First-principles data

When Y<sub>3</sub>Te<sub>2</sub>Se<sub>2</sub> [#12] is calculated with r²SCAN+rVV10, from the Fermi surface, the average Drude plasma frequency is 3.03 eV.